Formula & Space group & Functional & Result \\
\hline
SrZrN2 & P4/nmm & r²SCAN & Zr 4d orbital occupancy per atom 2.3; centre of gravity of the occupied Zr 4d states with respect to the top of the valence band -2.82 eV; N 2p orbital occupancy per atom 4.4; centre of gravity of the occupied N 2p states with respect to the top of the valence band -1.83 eV \\
Ca2LaSi4 & Immm & r²SCAN & La 5d orbital occupancy per atom 2.4; lanthanum 5d band centre (filled states only, Fermi level at zero) -2.44 eV; La 4f orbital occupancy per atom 0.2; lanthanum 4f band centre (filled states only, Fermi level at zero) -1.46 eV; Si 3p orbital occupancy per atom 3.2; silicon 3p band centre (filled states only, Fermi level at zero) -3.34 eV \\
SrLaZn4 & Pmmm & r²SCAN & La 5d orbital occupancy per atom 2.8; lanthanum 5d band centre (filled states only, Fermi level at zero) -1.70 eV; La 4f orbital occupancy per atom 0.2; lanthanum 4f band centre (filled states only, Fermi level at zero) -1.08 eV; Zn 3d orbital occupancy per atom 10; zinc 3d band centre (filled states only, Fermi level at zero) -7.30 eV \\
LaRu2Al10 & Cmcm & r²SCAN & Al 3p orbital occupancy per atom 2.1; aluminum 3p band centre (filled states only, Fermi level at zero) -3.92 eV \\
CaCe2PN5 & I4/mcm & r²SCAN & Ce 5d orbital occupancy per atom 1.7; centre of gravity of the occupied Ce 5d states with respect to the top of the valence band -3.41 eV; Ce 4f orbital occupancy per atom 1.0; centre of gravity of the occupied Ce 4f states with respect to the top of the valence band -1.59 eV; P 3p orbital occupancy per atom 1.1; centre of gravity of the occupied P 3p states with respect to the top of the valence band -5.35 eV \\
RbGeVTe3 & P2_1/m & r2SCAN+rVV10 & Rb 4p orbital occupancy per atom 6.0; centre of gravity of the occupied Rb 4p states with respect to the top of the valence band -12.08 eV; Ge 4s orbital occupancy per atom 1.7; centre of gravity of the occupied Ge 4s states with respect to the top of the valence band -7.92 eV; Ge 4p orbital occupancy per atom 2.4; V 3d orbital occupancy per atom 3.8 \\
Sc3Ag4Si4 & Immm & r²SCAN & Sc 3d orbital occupancy per atom 1.9; scandium 3d band centre (filled states only, Fermi level at zero) -1.97 eV; Ag 4d orbital occupancy per atom 9.7; silver 4d band centre (filled states only, Fermi level at zero) -5.89 eV; Si 3p orbital occupancy per atom 3.4; silicon 3p band centre (filled states only, Fermi level at zero) -3.24 eV \\
PdAs & Pnma & r²SCAN & Pd 4d orbital occupancy per atom 9.1; palladium 4d band centre (filled states only, Fermi level at zero) -3.73 eV; As 4s orbital occupancy per atom 1.7; arsenic 4s band centre (filled states only, Fermi level at zero) -11.34 eV; As 4p orbital occupancy per atom 3.4; arsenic 4p band centre (filled states only, Fermi level at zero) -4.00 eV \\
C4H14Br4N2Pb & P-1 & r2SCAN+rVV10 & N 2p orbital occupancy per atom 3.9; centre of gravity of the occupied N 2p states with respect to the top of the valence band -8.44 eV; H 1s orbital occupancy per atom 0.6; centre of gravity of the occupied H 1s states with respect to the top of the valence band -6.47 eV; Pb 6s orbital occupancy per atom 2.0; centre of gravity of the occupied Pb 6s states with respect to the top of the valence band -6.70 eV \\
Sb2SeS2 & C2/m & r2SCAN+rVV10 & Sb 5s orbital occupancy per atom 1.9; centre of gravity of the occupied Sb 5s states with respect to the top of the valence band -8.47 eV; Sb 5p orbital occupancy per atom 2.5; Se 4p orbital occupancy per atom 4.5; centre of gravity of the occupied Se 4p states with respect to the top of the valence band -2.66 eV; S 3p orbital occupancy per atom 4.5 \\
Cs2TlBaBr5 & Cmc2_1 & r2SCAN+rVV10 & Cs 5p orbital occupancy per atom 6.0; centre of gravity of the occupied Cs 5p states with respect to the top of the valence band -7.60 eV; Tl 6s orbital occupancy per atom 2.0; centre of gravity of the occupied Tl 6s states with respect to the top of the valence band -3.86 eV; Tl 6p orbital occupancy per atom 0.9; Ba 5p orbital occupancy per atom 6.0 \\
Si2H2S3 & P-42_1c & r2SCAN+rVV10 & Si 3p orbital occupancy per atom 2.3; H 1s orbital occupancy per atom 1.0; centre of gravity of the occupied H 1s states with respect to the top of the valence band -3.85 eV; S 3p orbital occupancy per atom 4.6; centre of gravity of the occupied S 3p states with respect to the top of the valence band -2.16 eV \\
Hf3TaNi2 & Fmm2 & r²SCAN & Hf 5d orbital occupancy per atom 3.1; hafnium 5d band centre (filled states only, Fermi level at zero) -1.96 eV; Ta 5d orbital occupancy per atom 4.0; tantalum 5d band centre (filled states only, Fermi level at zero) -1.76 eV; Ni 3d orbital occupancy per atom 8.8; nickel 3d band centre (filled states only, Fermi level at zero) -2.59 eV \\
Sr2BiGaSe5 & Cmc2_1 & r2SCAN+rVV10 & Se 4p orbital occupancy per atom 4.9; centre of gravity of the occupied Se 4p states with respect to the top of the valence band -1.99 eV \\
Au9Ga2Bi & P6/mmm & r²SCAN & Bi 6s orbital occupancy per atom 2.0; bismuth 6s band centre (filled states only, Fermi level at zero) -11.01 eV; Bi 6p orbital occupancy per atom 3.3; bismuth 6p band centre (filled states only, Fermi level at zero) -3.47 eV \\
C10H16N4O9Pb & P-1 & r2SCAN+rVV10 & N 2p orbital occupancy per atom 3.2; centre of gravity of the occupied N 2p states with respect to the top of the valence band -4.31 eV; H 1s orbital occupancy per atom 0.5; centre of gravity of the occupied H 1s states with respect to the top of the valence band -6.79 eV; Pb 6s orbital occupancy per atom 2.0; centre of gravity of the occupied Pb 6s states with respect to the top of the valence band -4.87 eV \\
C8H20AgBiI5N & P-1 & r2SCAN+rVV10 & I 5p orbital occupancy per atom 5.4; centre of gravity of the occupied I 5p states with respect to the top of the valence band -1.25 eV \\
TlAgPdF6 & P4_2nm & r²SCAN & Pd 4d orbital occupancy per atom 7.6; centre of gravity of the occupied Pd 4d states with respect to the top of the valence band -4.11 eV; F 2p orbital occupancy per atom 5.6; centre of gravity of the occupied F 2p states with respect to the top of the valence band -3.93 eV \\
Mg14ZrAl & P-6m2 & r²SCAN & Zr 4d orbital occupancy per atom 4.1; zirconium 4d band centre (filled states only, Fermi level at zero) -1.01 eV; Al 3p orbital occupancy per atom 3.6; aluminum 3p band centre (filled states only, Fermi level at zero) -2.54 eV \\
Pd2Cu3Au3 & Immm & r²SCAN & Pd 4d orbital occupancy per atom 9.4; palladium 4d band centre (filled states only, Fermi level at zero) -2.49 eV; Cu 3d orbital occupancy per atom 9.8; copper 3d band centre (filled states only, Fermi level at zero) -2.35 eV; Au 5d orbital occupancy per atom 9.7; gold 5d band centre (filled states only, Fermi level at zero) -4.65 eV \\
CrNbS5 & P2_1/m & r2SCAN+rVV10 & Cr 3d orbital occupancy per atom 4.7; chromium 3d band centre (filled states only, Fermi level at zero) -2.28 eV; Nb 4d orbital occupancy per atom 3.9; S 3p orbital occupancy per atom 4.4; sulfur 3p band centre (filled states only, Fermi level at zero) -3.64 eV \\
Zr2NbGe6 & C222 & r²SCAN & Zr 4d orbital occupancy per atom 3.2; zirconium 4d band centre (filled states only, Fermi level at zero) -2.18 eV; Nb 4d orbital occupancy per atom 4.4; niobium 4d band centre (filled states only, Fermi level at zero) -2.11 eV; Ge 4s orbital occupancy per atom 1.4; germanium 4s band centre (filled states only, Fermi level at zero) -8.26 eV \\
Ag2Mn(BO3)2 & R-3 & r2SCAN+U & Ag 4d orbital occupancy per atom 9.9; centre of gravity of the occupied Ag 4d states with respect to the top of the valence band -1.66 eV; Mn 3d orbital occupancy per atom 4.8; centre of gravity of the occupied Mn 3d states with respect to the top of the valence band -4.53 eV; B 2p orbital occupancy per atom 1.0; centre of gravity of the occupied B 2p states with respect to the top of the valence band -5.34 eV \\
C10H11Cl4CuN3 & P-1 & r2SCAN+rVV10 & H 1s orbital occupancy per atom 0.6; centre of gravity of the occupied H 1s states with respect to the top of the valence band -6.47 eV; Cl 3p orbital occupancy per atom 5.6; centre of gravity of the occupied Cl 3p states with respect to the top of the valence band -1.66 eV \\